Computed values

When the (11$\bar{2}$0) surface of AlB2-type yttrium diboride (9.8 Å slab) is calculated with GGA-PBEsol, the work function φ is 3.04 eV.

We ran PBE+D3(BJ) on the neutral oxygen self-interstitial (O$_{\mathrm{i}}$) in cristobalite-like boron phosphate (supercell size: 48 atoms, reference: pure elements) (remark: doubtful: it includes the strain energy of another functional's geometry) and found that its defect formation enthalpy ΔH$_f$ is 2.73 eV.

When the (100) surface of C54 titanium digermanide (No. 70) (3.7 Å slab) is calculated with rev-vdW-DF2, the work function φ is 4.23 eV.

We ran GGA-PBEsol on the (11$\bar{2}$0) surface of CdHgZnSe$_3$ (No. 156) (10.5 Å slab) and found that its computed direct band gap is 0.938 eV.